First-principles data

| Formula | Space group | System | Theory | Remark | Result |
|---|---|---|---|---|---|
| SiGe:Mn (F-43m, N_Mn = 7.3×10²⁰ cm⁻³, 3.12% of Ge sites) | - | neutral dopants arranged periodically in an ordered alloy, fixed undoped r2SCAN cell, without spin-orbit interaction | HSE06 on r2SCAN geometries | not checked against measurements | calculated energy gap of the pure host crystal 1.091 eV |
| vanadium incorporated in place of tin in a single 1T-SnS2 layer in vacuum | - | - | r2SCAN+rVV10 | not checked against measurements | formation energy of the neutral defect with respect to body-centered cubic vanadium and α-tin -0.75 eV |
| OH- and H-covered GaAs(110), each outermost Ga bearing one OH and each outermost As one H | - | reaction O-H* + InMe3 → O-InMe2* + CH4 (first ligand exchange), 1.35 nm² surface cell | transition-state theory on HSE06-D3(BJ)//r2SCAN+rVV10 | r2SCAN+rVV10 missed its lab check on barriers | common logarithm of the rate constant in s⁻¹ for the adsorbed reactant to cross the barrier at 300 °C 6.8; common logarithm of the rate constant in s⁻¹ for the adsorbed reactant to cross the barrier at 400 °C 7.7 |
| NH2/NH-terminated β-Si3N4(0001) (6.0 and 6.0 nm⁻², respectively) | - | reaction N-SiH(NMe2)2* + N → N-SiH(NMe2)(NMeCH2)* + NH (hydrogen abstraction by a radical; following N-H* + SiH(NMe2)3 → N-SiH(NMe2)2* + HNMe2; the grafted Si is bonded to one NH of the surface), 1.50 nm² supercell | transition-state theory on rev-vdW-DF2//r2SCAN+rVV10 | not checked against measurements; the products lie above the transition state | lg(k/s⁻¹) for passage over the barrier from the adsorbed state at 300 °C 10.7; lg(k/s⁻¹) for passage over the barrier from the adsorbed state at 400 °C 11.1 |
| 2H-aluminum nitride | - | rhenium at the aluminum position (Re(Al)), M_tot = 1 μ_B at q = +3, M_tot = 2 μ_B at q = +2 | r2SCAN | - | mass-weighted lattice relaxation ΔQ between the +3 and +2 charge states 1.05 amu^½ Å; maximum atomic displacement between charge states +3 and +2 0.07 Å |
| TiN | Fm-3m | Os migration by the vacancy mechanism, on Ti's site, paired with a vacancy of Ti, rich limits set by the pure elements or spontaneous vacancies, ignoring other compounds | r2SCAN | this method missed its lab check; diffusion in real samples may be far faster | activation energy of diffusion with equilibrium vacancies, Ti-rich 5.49 eV; activation energy of diffusion with equilibrium vacancies, N-rich 3.28 eV |
| 2H-MoTe2 | P63/mmc | vanadium (V, which isn't a vacancy) on Mo's site, in the growth that favours it most, with chemical potentials relative to the elements of -0.95 eV for V and -0.2 eV for Mo | r2SCAN+rVV10 with HSE06 band edges | the defect may not keep this charge in a larger cell; not checked against measurements | defect formation energy ΔH_D,q (q = +1, E_F = E_V) 1.17 eV |
| Ru atom inserted into amorphous WO3 | - | average of the lowest-energy sites of the cells | DD-PBE0 on r2SCAN geometries | not checked against measurements; a learned potential made the glass; this method may prefer other sites | (3+/2+) triple donor level above the valence band 3.44 eV |
| non-crystalline Ga2O3 | - | reaction Ga-O + HCl → Ga-Cl + H-O of one molecule with one Ga-O bond, bare site, one typical 1.85 Å bond, target Ga with 4 O neighbors, leaving O with 3 Ga neighbors, angles to the bond 113° and 130° | r2SCAN+rVV10 | a learned potential made the glass | partial charge of the attacked gallium from Bader analysis 1.92 e; atoms-in-molecules (AIM) net charge of the leaving oxygen -1.29 e |
| bixbyite In2O3 | Ia-3 | Zn on In's site next to Zn on In's site, charge -1, spin 1/2, on the In site with 6 O at a mean 2.18 Å and the In site with 6 O at a mean 2.19 Å, about C1 symmetry, nucleus: Zn with 6 O at 2.07 to 2.25 Å, part of the defect, 2.07 Å from the atom with the most spin | r2SCAN on HSE06 geometries | this charge is never the stable one | ∫(ρ↑ − ρ↓) dV over the atom's Voronoi cell 0.025 electrons |
| B+Gd co-substituted AlN in the zinc blende structure (cation site fractions: B 12.5%, Gd 12.5%) | - | cell and ions relaxed to zero stress, single Al36B6Gd6N48 SQS cell | r2SCAN+rVV10 | the same calculation in HSE06 missed its lab check; 4f levels left out | calculated energy band gap (counting any defect levels) 2.71 eV |
| [Cd(C2H3N3)2(H2O)4]²⁺ in aqueous solution | - | octahedral, singlet, ligand bound by 2 ring N, protonated at ring N ×2; ligand, in any protonation state: 1,2,4-triazole | ωB97M-V/SMD//B3LYP-D4 with no outer waters | - | E(HOMO) -10.567 eV; lowest unoccupied molecular orbital (LUMO) energy (state may be diffuse) 0.416 eV; solvation energy from a continuum solvent model -779.8 kJ mol⁻¹; total dipole moment (COM origin) 6.95 D |
| non-crystalline GeSe2 | - | one HCl molecule, bottleneck geometry for a single cell: centre to nearest atom of the empty glass 2.49 Å, shortest guest–glass separation H···Se 2.13 Å | PBE0-D3(BJ) on r2SCAN+rVV10 geometries | not checked against measurements; a learned potential made the glass; one of the path's saddles is unconfirmed, so the barrier may be too low | bottleneck energy of the easiest permeation path through the glass, relative to the permeant in vacuum 0.40 eV; activation energy for diffusion, from the most stable site to the top of the easiest path through the glass 0.89 eV |
| H out-diffusion at the stepped Ir(211) surface | - | weakest-bound adatom at 15.1 H/nm² coverage (11 per cell), other adatoms staying on the surface, most stable site within 2.15 Å below the surface → most stable surface site, tunneling neglected | r2SCAN+rVV10 + harmonic transition-state theory on rescaled rev-vdW-DF2 geometries and vibrations | not checked against measurements; a lower route may have been missed; almost no barrier, so only a formal rate | base-10 logarithm of the rate constant in s⁻¹ at 200 °C 12.7; base-10 logarithm of the rate constant in s⁻¹ at 300 °C 12.8; base-10 logarithm of the rate constant in s⁻¹ at 400 °C 12.9 |
| reaction Mo(C6H6)(CO)3* → Mo(cyclo[CCHCHCHCHCH])(CO)3* + H* on Mo(110) precovered with 11.4 H per nm² | - | surface cell area 1.75 nm² | harmonic transition-state theory on rev-vdW-DF2 | this method missed its lab check on clean surfaces' barriers; the barrier may be too high, as the path starts above the reactants' lowest state; may be too fast, as any rise to the separated fragments isn't counted | log10 of the rate constant of the forward reaction in s⁻¹ at 200 °C -8.8; log10 of the rate constant of the forward reaction in s⁻¹ at 300 °C -4.7; log10 of the rate constant of the forward reaction in s⁻¹ at 400 °C -1.9; log10 of the reactive sticking coefficient at 300 °C, neglecting site blocking by the layer 0.0 |
| diamond cubic silicon | Fd-3m | bismuth–bismuth complex (Bi(Si)–Bi(Si)), M_tot = 0 μ_B at q = +2, M_tot = 1 μ_B at q = +1 | HISS | one charge is never the lowest (negative U); the pair isn't bound at some charges; such values missed their lab check | emission FWHM at 0 K for electron capture in charge state +2 0.04 eV; FWHM at 0 K of the luminescence from hole capture by a centre of charge +1 0.04 eV |
| Ga-vacancy defect near the interface of a pseudomorphically strained Al0.25Ga0.75N epilayer on GaN(0001) | - | 3.6-Å depth in GaN relative to interface 1, (0001) (Ga-polar) GaN face adjoining Al0.25Ga0.75N, bonded to 4 N atoms | HSE06 | one site in one model | total spin moment in charge state -1 2 μ_B; shortest N-N distance across the vacancy in charge state -1 3.42 Å; peak single-atom spin from Hirshfeld population analysis, on N, in the -1 charge state 0.74 μ_B |
| homogeneous gas reaction in which Sn(CH3)4 and GeH4 swap ligands to yield SnH(CH3)3 and GeH3CH3 | - | - | transition-state theory with Eckart tunneling on PBE0-D3(BJ)//ωB97X-D3(BJ) | not checked against measurements | log10(k_∞/cm³ molecule⁻¹ s⁻¹) at 100 °C -51.0; log10(k_∞/cm³ molecule⁻¹ s⁻¹) at 200 °C -42.9; log10(k_∞/cm³ molecule⁻¹ s⁻¹) at 300 °C -37.6; log10(k_∞/cm³ molecule⁻¹ s⁻¹) at 400 °C -33.8 |
| baddeleyite (zirconium dioxide) | - | technetium at the zirconium position (Tc(Zr)), M_tot = 1 μ_B at q = -2, M_tot = 2 μ_B at q = -3 | DD-r2SCAN | the spin is unsure; a lower electronic state was found; one charge is never the lowest (negative U); one vibration describes it poorly; the host also self-traps holes; from an extrapolated curve; such barriers missed their lab check, and real ones can be far lower | Marcus barrier for hole capture in charge state -3 1.40 eV |
| HfO2 | Pca21 | In on Hf's site, net spin 1 μB at charge 0 and 0 μB at charge -1 | HSE06 + one-dimensional multiphonon theory | the same atoms are lower as another defect; from an extrapolated curve; near or past the s-wave limit, so it only shows fast capture; such values missed their lab check badly, and real capture can be far faster | σ_p (direct multiphonon, 300 K, q = -1) 9.6e-14 cm²; σ_p (direct multiphonon, 150 K, q = -1) 1.5e-13 cm²; σ_p (direct multiphonon, 450 K, q = -1) 7.4e-14 cm²; hole capture coefficient C_p at room temperature by direct multiphonon capture, initial charge state -1 6e-07 cm³/s; activation energy of the hole capture cross section near 300 K for charge state -1 -0.02 eV |
| Hf(HF)NF3 adsorbed on the Hf/N-terminated HfN(100) surface | - | - | RPBE//rev-vdW-DF2 | the same calculation in rev-vdW-DF2 missed its lab check | reaction energy to form it from solid hafnium and gaseous HF, NH3 and H2 -7.58 eV |
| non-crystalline Si2N2O | - | reaction Si-O + H2S → Si-SH + H-O of one molecule with one Si-O bond, in the reaction product, for a 1.64 Å bond chosen as representative, where the Si under attack was bound to 1 O and 3 N and the departing O to 2 Si at 114° to the bond | r2SCAN+rVV10 | a learned potential made the glass; other bonds change too; the attacked bond doesn't fully break | d(Si–O) between the attacked and leaving atoms 1.82 Å; separation between the Si under attack and the incoming molecule's S 2.39 Å; internuclear distance r from the transferred H to the S of the attacking molecule 3.49 Å; distance between the leaving-group oxygen and the transferring hydrogen 1.04 Å |
| bare CoSi2(111), ending in a Si-Co-Si trilayer | - | ordered monolayer of the carboxylic acid C19H38O2 (R-COOH → RCOO* + ½ H2, R = octadecyl), Γ = 3.28 molecules nm⁻², 2/cell | rev-vdW-DF2 | not checked against measurements | grafting energy per molecule from the vapour onto the ungrafted surface (favourable when negative) -2.39 eV; monolayer formation energy per unit area from the uncoated surface and the gas (negative if favourable) -7.9 eV/nm²; work function of the bare surface 5.32 eV |
| a-In-Ga-O (cation ratio In:Ga = 1:1) | - | O atom (bonded to 2 In and 1 Ga; 3.10 Å from the defect) at an O vacancy holding two H (charge 0; as two H on metals; the missing O was bonded to 3 Ga; nearest metals Ga at 1.6 Å, Ga at 2.1 Å, Ga at 2.4 Å, In at 3.3 Å and Ga at 3.4 Å) | HSE06 on r2SCAN geometries | such values missed their lab check; a learned potential made the glass; includes a lasting rearrangement of the glass | ¹⁷O NMR quadrupolar coupling parameter C_Q 5.38 MHz |